tetragonal Ag1 In1 Se4 Si1 [I-4] | HSE | calculated band gap 2.28 eV
In(SH)S [Pmn21] | r²SCAN (remark: without LO-TO splitting) | highest zone-center phonon frequency 2375 cm-1
orthorhombic Cd1 Cs1 Se3 Y1 [Cmcm] | r2SCAN, of the electrons alone, at long wavelengths | birefringence 0.319 | refractive index 2.255
hexagonal Be1 C1 Hf1 [P-6m2] | r²SCAN | density 11.02 g/cm³ | energy above competing phases 107 meV/atom | cohesive energy 6.57 eV/atom | states at Fermi level 0.05 per eV per atom
cubic Bi1 Br3 Mg3 [Pm-3m] | r2SCAN+rVV10 | net magnetic moment 0.00 μB/atom
hexagonal Au1 Ge1 Sr1 [P-6m2] | r²SCAN | net magnetic moment 0.00 μB/atom
hexagonal Al1 In1 S3 [P61] | r2SCAN+rVV10 | formation energy -1.01 eV/atom
monoclinic Ga1 Nb4 Sc1 Si3 [P21] | r²SCAN | formation energy -0.73 eV/atom
monoclinic Ge1 La1 Na1 Se4 [P21] | r²SCAN | volume 29.4 Å³/atom
trigonal Br1 Ge1 P1 [P3m1] | r2SCAN+rVV10 | calculated band gap 1.68 eV
trigonal B2 K3 Nb3 O12 [P31m] | r²SCAN | electronic permittivity 4.08 | lowest optical vibration 83 cm⁻¹ | highest vibration at Γ, with the longitudinal shift 1407 cm⁻¹ | polar coupling factor 1/ε∞ − 1/ε0 0.202
orthorhombic Ca3 In2 P4 [Pnnm] | r2SCAN+rVV10 | density 3.69 g/cm³ | energy above competing phases -10 meV/atom | cohesive energy 3.92 eV/atom
orthorhombic P5 S1 [Imm2] | r²SCAN | net magnetic moment 0.00 μB/atom
orthorhombic F1 O7 Ta3 [Cmm2] | derived from perturbation theory for the dielectric response (r2SCAN) | largest principal refractive index 2.48 | largest principal Born charge of Ta 9.71 e
tetragonal F2 O5 Sc2 U1 [P4/mmm] | r²SCAN | density 4.67 g/cm³ | energy above competing phases 235 meV/atom | cohesive energy 6.45 eV/atom
K3AgCl4 [R3m] | r2SCAN+rVV10 | lowest optical vibration at Γ 37 cm⁻¹ | highest vibration at Γ, with the longitudinal shift 224 cm⁻¹ | mean frequency of the polar vibrations 95 cm⁻¹
tetragonal H4 Ir1 Sr2 [I4/mmm] | r²SCAN | density 5.70 g/cm³ | energy above competing phases -4 meV/atom | cohesive energy 3.54 eV/atom | states at Fermi level 0.28 per eV per atom
tetragonal Ba1 Nb2 O6 Ta2 [P4/mmm] | r²SCAN | formation energy -2.68 eV/atom
LiPdCu6 [P4/mmm] | r²SCAN | volume 11.9 Å³/atom
cubic Pb3 Th1 [Pm-3m] | phonons alone in r2SCAN, at 300 K | mean free path of electrons at 300 K 4.1 nm
RbBiO2 [R-3m] | the learned potential PET-MAD, at its own relaxed structure and not DFT's | volume in a learned potential, at its own relaxed structure 18.54 Å³ per atom | formation energy in a learned potential, at its own relaxed structures -1.352 eV per atom | energy above rivals in a learned potential, at its own relaxed structures 119 meV per atom
orthorhombic Ge3 Li2 Zn1 [Pna21], compare: mixture | LDA | volume in LDA 16.10 Å³ per atom | formation energy in LDA -0.243 eV per atom
rhombohedral In1 O2 Rb1 [R-3m], temperature: 300 | Boltzmann equation in PET-MAD, on a structure that the potential relaxed and DFT didn't | share of the lattice thermal conductivity that is tunnelling between modes at 300 K by the Boltzmann equation in a learned potential 2 % | share of the heat-carrying phonons' scattering that is by four-phonon collisions at 300 K by the Boltzmann equation in a learned potential 10 % | free path beyond which half of the heat is carried at 300 K by the Boltzmann equation in a learned potential 22.5 nm
cubic C1 Fe3 Nb3 [Fd-3m] | r²SCAN | spin polarisation of the current 59 % | lowest plasma frequency of any direction 1.75 eV | highest plasma frequency of any direction 1.75 eV | resistivity times mean free path 31.6 10⁻¹⁶ Ω m² | resistivity times mean free path, along the best axis 31.6 10⁻¹⁶ Ω m² | resistivity times mean free path, along the worst axis 31.6 10⁻¹⁶ Ω m²